Mn at the symmetric (10-13)[1-210] tilt GB in Ru (hcp), substituting for Ru, 1.5 solute atoms per nm²; LDA + Landauer transport (remark: the same calculation in r2SCAN missed its lab check on pure metals' clean boundaries; the functionals differ widely on the added resistance; what a magnetic solute adds depends strongly on the functional; may not be converged); specific resistance added to the clean boundary's: 0.016 fΩ m²; specific resistance: 0.335 fΩ m²; mean electron reflection probability: 37.1 %; Landauer conductance per area: 1.107 ×10¹⁵ S/m²
Sn at the Σ13(510)[001] symmetric tilt GB in bcc Mo, substituting for Mo, 1.32 solute atoms per nm²; LAK + Landauer transport (remark: the same calculation in r2SCAN missed its lab check on pure metals' clean boundaries; may not be converged); specific resistance added to the clean boundary's: 0.218 fΩ m²; specific resistance: 0.843 fΩ m²; mean electron reflection probability: 50.1 %; Landauer conductance per area: 0.5945 ×10¹⁵ S/m²
B interstitial at the Σ5 (310)[001] symmetric tilt GB of CsCl-structured NiAl, 1.29 solute atoms per nm²; PBEsol + Landauer transport (remark: the same calculation in r2SCAN missed its lab check on pure metals' clean boundaries); specific resistance added to the clean boundary's: 0.040 fΩ m²; specific resistance: 0.596 fΩ m²; mean electron reflection probability: 37.5 %; Landauer conductance per area: 0.6290 ×10¹⁵ S/m²
Ag at the grain boundary of a Σ7 (321)[-111] symmetric tilt bicrystal of fcc Cu, substituting for Cu, 4.18 solute atoms per nm²; LAK + Landauer transport (remark: the same calculation in r2SCAN missed its lab check on pure metals' clean boundaries; the solute changed the boundary's structure; may not be converged); specific resistance added to the clean boundary's: 0.031 fΩ m²; specific resistance: 0.193 fΩ m²; mean electron reflection probability: 18.1 %; Landauer conductance per area: 0.9356 ×10¹⁵ S/m²
S at the Σ9 (221)[1-10] symmetric tilt boundary in face-centred cubic Ir, substituting for Ir, 2.25 solute atoms per nm²; LAK + Landauer transport (remark: the same calculation in r2SCAN missed its lab check on pure metals' clean boundaries; may not be converged); specific resistance added to the clean boundary's: 0.068 fΩ m²; specific resistance: 0.742 fΩ m²; mean electron reflection probability: 58.9 %; Landauer conductance per area: 0.7933 ×10¹⁵ S/m²
Ti solute at the Rh Σ5(310)[001] STGB (fcc), substituting for Rh, 1.09 solute atoms per nm²; PBEsol + Landauer transport (remark: the same calculation in r2SCAN missed its lab check on pure metals' clean boundaries; may not be converged); specific resistance added to the clean boundary's: 0.035 fΩ m²; specific resistance: 0.579 fΩ m²; mean electron reflection probability: 57.6 %; Landauer conductance per area: 0.9962 ×10¹⁵ S/m²
substitutional Ti on Ru sites at the Σ3 (112)[1-10] STGB in CsCl-structured RuAl, 2.29 solute atoms per nm²; LAK + Landauer transport (remark: the same calculation in r2SCAN missed its lab check on pure metals' clean boundaries; the solute changed the boundary's structure; may not be converged); specific resistance added to the clean boundary's: 0.463 fΩ m²; specific resistance: 1.16 fΩ m²; mean electron reflection probability: 61.3 %; Landauer conductance per area: 0.5286 ×10¹⁵ S/m²
interstitial B at the Σ11 (113)[1-10] symmetric tilt grain boundary in L12 Al3Sc, 1.81 solute atoms per nm²; PBEsol + Landauer transport (remark: the same calculation in r2SCAN missed its lab check on pure metals' clean boundaries; may not be converged); specific resistance added to the clean boundary's: -0.24 fΩ m²; specific resistance: 1.48 fΩ m²; mean electron reflection probability: 45.9 %; Landauer conductance per area: 0.3111 ×10¹⁵ S/m²
C substituting for Si at the (011) twin boundary in C54 TiSi2, 0.88 solute atoms per nm², with a the shortest axis and c the longest; LAK + Landauer transport (remark: the same calculation in r2SCAN missed its lab check on pure metals' clean boundaries; may not be converged); specific resistance added to the clean boundary's: 0.039 fΩ m²; specific resistance: 0.850 fΩ m²; mean electron reflection probability: 34.3 %; Landauer conductance per area: 0.4040 ×10¹⁵ S/m²